DFT results

Task: estimate the r2SCAN+D4 result for Bi(Te) (site 1 of 4) in ordered In0.25Al0.75Te (P63mc) (1 in 24) (remark: doubtful: the moment doesn't fit the electron count, so bands are partly filled on this k-mesh).
Answer: total magnetic moment per cell 0.556 μB and maximum atom-resolved spin moment 0.085 μB

Task: estimate the RS-DDH result for S(O) (site 3 of 4) in hexagonal GaYO3 (P63cm) (1 in 18).
Answer: calculated widest band gap in the vicinity of the Fermi level 4.788 eV and calculated electronic gap between occupied and empty levels 4.788 eV